{"formula": "cubic tetramanganese nitride (Mn4N)", "sg": "P-43m, no. 215", "xc": "LAK", "remark": "doubtful", "average DOS within approximately ±0.2 eV of the Fermi level [states/eV per atom]": 1.060}